Computed values

CoLaBN [P4/nmm], (100) surface plane, 9.2 Å thick film; LDA (remark: doubtful: it includes the strain energy of another functional's geometry); γ_surf 2.13 J/m2
calcium silver sulfide CaAg2S2 [P-3m1], (11-20) surface plane, 6.2 Å thick film; LDA (remark: doubtful: it includes the strain energy of another functional's geometry); γ_surf 0.86 J/m2
Sc5RhPd4 [P4/mmm], (110) surface, 9.2 Å film; r2SCAN; γ_surf 1.34 J/m2
indium gallium oxide InGaO2 [R-3m], (11-20) surface plane, 4.5 Å thick film; r2SCAN+D3(BJ)-ATM (remark: doubtful: it includes the strain energy of another functional's geometry); γ_surf 1.53 J/m2
VPd intermetallic [Pnma], (110) surface plane, 7.9 Å thick film; PBEsol; γ_surf 2.40 J/m2
Rb2GeClBr3 [Immm], (100) surface plane, 10.3 Å thick film; r2SCAN; γ_surf 0.14 J/m2
CoSrTeO5 [C2/c], (010) surface plane, 9.4 Å thick film; HSE06; γ_surf 1.69 J/m2
MgHf4Zn5 intermetallic [P4/mmm], (110) surface plane, 9.1 Å thick film; HSE06 (remark: doubtful: it includes the strain energy of another functional's geometry); γ_surf 1.60 J/m2
manganese iron germanide MnFe6Ge6 [P6/mmm], (10-11) surface plane, 11.3 Å thick film; LDA (remark: doubtful: it includes the strain energy of another functional's geometry); γ_surf 1.88 J/m2
HfPdNiAl intermetallic [P-3m1], (10-10) surface plane, 10.8 Å thick film; PBEsol; γ_surf 2.49 J/m2
RbCO2 [Pbam], (010) surface plane, 5.6 Å thick film; r2SCAN; γ_surf 1.46 J/m2
zirconium molybdenum silicide Zr2Mo3Si4 [P21/c], (010) surface plane, 13.4 Å thick film; HSE06 (remark: doubtful: it includes the strain energy of another functional's geometry); γ_surf 2.41 J/m2
Pb5SSe2Te2 [Imm2], (100) surface plane, 8.8 Å thick film; SG4 (remark: doubtful: it includes the strain energy of another functional's geometry); γ_surf 0.31 J/m2
hafnium niobium titanium carbide HfNbTi2C4 [Cm], (010) surface plane, 4.7 Å thick film; GAM (remark: doubtful: it includes the strain energy of another functional's geometry); γ_surf 3.27 J/m2
LaPd2Au intermetallic [Pmma], (001) surface plane, 6.8 Å thick film; r2SCAN; γ_surf 1.05 J/m2
hafnium titanium oxide Hf2TiO6 [P42/mnm], (001) surface plane, 14.0 Å thick film; PBEsol; γ_surf 2.06 J/m2